Compound  System  Functional  Remark  Result
Re at the coincidence interface of Mo(110) with Ti-terminated TiN(111)  one solute atom per 0.98 nm², matched at 14:13 surface cells, rotated by 0.8°, TiN strained by 0.2% and -2.7%  GGA-PBEsol  not checked against measurements; an idealized interface, with no sites tried inside the TiN  energy change on moving the solute from a substitutional site in bulk Mo to the most stable segregation site -0.30 eV
Re at the Σ5 (310)[001] symmetric tilt grain boundary in bcc Mo  substituting on the most compressed Mo site, one solute atom per 0.78 nm²  r²SCAN  this method missed its lab check  energy change on moving the solute from a substitutional site in bulk Mo to the segregation site -0.03 eV
chlorine segregated at the Mo(110)∥Ru(0001) coincidence interface  Mo-site substitution 1.0 Å from the interfacial plane, one impurity atom per 1.05 nm², supercell of 15:16 surface unit cells, 24.7° in-plane rotation, 3% and 0.9% strain applied to Ru  r²SCAN  not checked against measurements; an idealized interface, with no sites tried inside the Ru  energy change on moving the solute from a substitutional site in bulk Mo to the segregation site -0.62 eV
Ti-segregated Mo(110)/wz-AlN(000-1) coincidence interface, N-terminated  interfacial solute density of one atom per 0.84 nm², 6:5 surface cells in coincidence at 19.5°, AlN side strained by 1.4% and -0.6%  r²SCAN  not checked against measurements; an idealized interface, with no sites tried inside the AlN  energy change on moving the solute from a substitutional site in bulk Mo to the most stable segregation site -0.62 eV
Cu at the coincidence interface of Mo(110) with bcc Ta(110)  one solute atom per 0.63 nm², matched at 9:8 surface cells, rotated by 19.5°, Ta strained by 1.1% and 1.1%  r²SCAN  not checked against measurements; an idealized interface, with no sites tried inside the Ta; an atom of the conductor has entered the other material  energy change on moving the solute from a substitutional site in bulk Mo to the most stable segregation site -0.80 eV
S at the Mo(110)/α-quartz SiO2(0001) coincidence interface with O-terminated SiO2  interfacial solute density of one atom per 1.19 nm², 17:6 surface cells in coincidence at 4.7°, SiO2 side strained by -0.9% and -4.3%  RPBE  not checked against measurements; an idealized interface, with no sites tried inside the SiO2; the partner has distorted  energy change on moving the solute from a substitutional site in bulk Mo to the most stable segregation site -2.43 eV
interfacial Ru in the Mo(110)/Si3N4(0001) coincidence interface (beta polymorph of Si3N4)  interfacial solute density of one atom per 1.05 nm², 15:2 surface cells in coincidence at 19.5°, Si3N4 side strained by 3.6% and 1.5%  r²SCAN  not checked against measurements; an idealized interface, with no sites tried inside the Si3N4  energy change on moving the solute from a substitutional site in bulk Mo to the most stable segregation site -1.38 eV
W at the Mo/TaN coincidence phase boundary, (110) plane of Mo against the N-terminated (0001) plane of WC-type TaN  interfacial solute density of one atom per 1.05 nm², 15:14 surface cells in coincidence at 0.4°, TaN side strained by 1.4% and -0.7%  r²SCAN  not checked against measurements; an idealized interface, with no sites tried inside the TaN  energy change on moving the solute from a substitutional site in bulk Mo to the most stable segregation site 0.00 eV